zinc-blende BeS (temperature: 300, mass of: Be, mass: 6.4) was studied in Boltzmann equation in r2SCAN, with Be's mass set to 6.4, where its average lattice thermal conductivity at 300 K (BTE, r2SCAN) with the atomic mass of one element changed equals 228.42 W m⁻¹ K⁻¹, its phonon thermal conductivity κph in the highest-κ direction at 300 K, from the Boltzmann equation with r2SCAN and a modified mass for one element equals 228.42 W m⁻¹ K⁻¹, its minimum over directions of the lattice thermal conductivity κl at 300 K from r2SCAN Boltzmann transport with mass substitution on one element equals 228.42 W m⁻¹ K⁻¹, its r2SCAN-BTE phonon thermal conductivity anisotropy factor (highest/lowest direction) at 300 K after changing the atomic mass of one element equals 1.00, its orientationally averaged lattice thermal conductivity κl at 300 K with monoisotopic elements and mass substitution on one species (Peierls–Boltzmann equation, r2SCAN) equals 297.18 W m⁻¹ K⁻¹ and its mean relative phonon linewidth at 300 K (BTE, r2SCAN, one element's mass changed) equals 0.30 %.
Within Boltzmann equation in r2SCAN, with Cu's mass set to 6.9, CuAlTe2 (space group I-42d) (temperature: 300, mass of: Cu, mass: 6.9) is found to have an average lattice thermal conductivity at 300 K (BTE, r2SCAN) with the atomic mass of one element changed of 28.57 W m⁻¹ K⁻¹, a phonon thermal conductivity κph in the highest-κ direction at 300 K, from the Boltzmann equation with r2SCAN and a modified mass for one element of 28.69 W m⁻¹ K⁻¹, a minimum over directions of the lattice thermal conductivity κl at 300 K from r2SCAN Boltzmann transport with mass substitution on one element of 28.34 W m⁻¹ K⁻¹, a r2SCAN-BTE phonon thermal conductivity anisotropy factor (highest/lowest direction) at 300 K after changing the atomic mass of one element of 1.01, an orientationally averaged lattice thermal conductivity κl at 300 K with monoisotopic elements and mass substitution on one species (Peierls–Boltzmann equation, r2SCAN) of 30.94 W m⁻¹ K⁻¹ and a mean relative phonon linewidth at 300 K (BTE, r2SCAN, one element's mass changed) of 1.14 %.
BeHg2Te3 (space group Cc, No. 9) (temperature: 300, mass of: Hg, mass: 9.0) was studied in Boltzmann equation in r2SCAN+rVV10, with Hg's mass set to 9, where its average lattice thermal conductivity at 300 K (BTE, r2SCAN) with the atomic mass of one element changed equals 2.30 W m⁻¹ K⁻¹, its phonon thermal conductivity κph in the highest-κ direction at 300 K, from the Boltzmann equation with r2SCAN and a modified mass for one element equals 2.56 W m⁻¹ K⁻¹, its minimum over directions of the lattice thermal conductivity κl at 300 K from r2SCAN Boltzmann transport with mass substitution on one element equals 2.14 W m⁻¹ K⁻¹, its r2SCAN-BTE phonon thermal conductivity anisotropy factor (highest/lowest direction) at 300 K after changing the atomic mass of one element equals 1.20, its orientationally averaged lattice thermal conductivity κl at 300 K with monoisotopic elements and mass substitution on one species (Peierls–Boltzmann equation, r2SCAN) equals 2.33 W m⁻¹ K⁻¹ and its mean relative phonon linewidth at 300 K (BTE, r2SCAN, one element's mass changed) equals 7.10 %.
Within Boltzmann equation in r2SCAN+rVV10, with P's mass set to 121.8, Ga4PSb3 (space group P-43m, No. 215) (temperature: 300, mass of: P, mass: 121.8) is found to have an average lattice thermal conductivity at 300 K (BTE, r2SCAN) with the atomic mass of one element changed of 27.59 W m⁻¹ K⁻¹, a phonon thermal conductivity κph in the highest-κ direction at 300 K, from the Boltzmann equation with r2SCAN and a modified mass for one element of 27.59 W m⁻¹ K⁻¹, a minimum over directions of the lattice thermal conductivity κl at 300 K from r2SCAN Boltzmann transport with mass substitution on one element of 27.59 W m⁻¹ K⁻¹, a r2SCAN-BTE phonon thermal conductivity anisotropy factor (highest/lowest direction) at 300 K after changing the atomic mass of one element of 1.00, an orientationally averaged lattice thermal conductivity κl at 300 K with monoisotopic elements and mass substitution on one species (Peierls–Boltzmann equation, r2SCAN) of 28.07 W m⁻¹ K⁻¹ and a mean relative phonon linewidth at 300 K (BTE, r2SCAN, one element's mass changed) of 0.51 %.
In2MgS2Se2 (space group R-3m, No. 166) (temperature: 300, grain: 50, mass of: S, mass: 79.0) was studied in Boltzmann equation in r2SCAN+rVV10, with S's mass set to 79, where its average lattice thermal conductivity at 300 K (BTE, r2SCAN) with the atomic mass of one element changed equals 6.44 W m⁻¹ K⁻¹, its phonon thermal conductivity κph in the highest-κ direction at 300 K, from the Boltzmann equation with r2SCAN and a modified mass for one element equals 8.94 W m⁻¹ K⁻¹, its minimum over directions of the lattice thermal conductivity κl at 300 K from r2SCAN Boltzmann transport with mass substitution on one element equals 1.43 W m⁻¹ K⁻¹, its r2SCAN-BTE phonon thermal conductivity anisotropy factor (highest/lowest direction) at 300 K after changing the atomic mass of one element equals 6.26, its orientationally averaged lattice thermal conductivity κl at 300 K with monoisotopic elements and mass substitution on one species (Peierls–Boltzmann equation, r2SCAN) equals 6.52 W m⁻¹ K⁻¹ and its mean relative phonon linewidth at 300 K (BTE, r2SCAN, one element's mass changed) equals 2.17 %.
Within Boltzmann equation in r2SCAN, with Ca's mass set to 87.6, double perovskite Ca2O6SbSc (temperature: 300, mass of: Ca, mass: 87.6) is found to have an average lattice thermal conductivity at 300 K (BTE, r2SCAN) with the atomic mass of one element changed of 5.62 W m⁻¹ K⁻¹, a phonon thermal conductivity κph in the highest-κ direction at 300 K, from the Boltzmann equation with r2SCAN and a modified mass for one element of 5.96 W m⁻¹ K⁻¹, a minimum over directions of the lattice thermal conductivity κl at 300 K from r2SCAN Boltzmann transport with mass substitution on one element of 5.43 W m⁻¹ K⁻¹, a r2SCAN-BTE phonon thermal conductivity anisotropy factor (highest/lowest direction) at 300 K after changing the atomic mass of one element of 1.10, an orientationally averaged lattice thermal conductivity κl at 300 K with monoisotopic elements and mass substitution on one species (Peierls–Boltzmann equation, r2SCAN) of 5.65 W m⁻¹ K⁻¹ and a mean relative phonon linewidth at 300 K (BTE, r2SCAN, one element's mass changed) of 2.18 %.
Within Boltzmann equation in r2SCAN, with Zn's mass set to 24.3, Zn2HfO4 (space group C2/m) (temperature: 300, mass of: Zn, mass: 24.3) is found to have an average lattice thermal conductivity at 300 K (BTE, r2SCAN) with the atomic mass of one element changed of 15.17 W m⁻¹ K⁻¹, a phonon thermal conductivity κph in the highest-κ direction at 300 K, from the Boltzmann equation with r2SCAN and a modified mass for one element of 23.00 W m⁻¹ K⁻¹, a minimum over directions of the lattice thermal conductivity κl at 300 K from r2SCAN Boltzmann transport with mass substitution on one element of 8.84 W m⁻¹ K⁻¹, a r2SCAN-BTE phonon thermal conductivity anisotropy factor (highest/lowest direction) at 300 K after changing the atomic mass of one element of 2.60, an orientationally averaged lattice thermal conductivity κl at 300 K with monoisotopic elements and mass substitution on one species (Peierls–Boltzmann equation, r2SCAN) of 15.30 W m⁻¹ K⁻¹ and a mean relative phonon linewidth at 300 K (BTE, r2SCAN, one element's mass changed) of 1.99 %.
As4CdPb2Zn (space group I-4, No. 82) (temperature: 300, mass of: Pb, mass: 118.7) was studied in Boltzmann equation in r2SCAN+rVV10, with Pb's mass set to 118.7 (remark: without scattering by electrons; metallic, and in good metals electrons carry most of the heat; the lattice part leaves out scattering by electrons, so may be too high), where its average lattice thermal conductivity at 300 K (BTE, r2SCAN) with the atomic mass of one element changed equals 7.73 W m⁻¹ K⁻¹, its phonon thermal conductivity κph in the highest-κ direction at 300 K, from the Boltzmann equation with r2SCAN and a modified mass for one element equals 7.84 W m⁻¹ K⁻¹, its minimum over directions of the lattice thermal conductivity κl at 300 K from r2SCAN Boltzmann transport with mass substitution on one element equals 7.51 W m⁻¹ K⁻¹, its r2SCAN-BTE phonon thermal conductivity anisotropy factor (highest/lowest direction) at 300 K after changing the atomic mass of one element equals 1.04, its orientationally averaged lattice thermal conductivity κl at 300 K with monoisotopic elements and mass substitution on one species (Peierls–Boltzmann equation, r2SCAN) equals 7.79 W m⁻¹ K⁻¹ and its lattice thermal conductivity along the a axis at 300 K from the Boltzmann transport equation in r2SCAN with the atomic mass of one element changed equals 7.84 W m⁻¹ K⁻¹.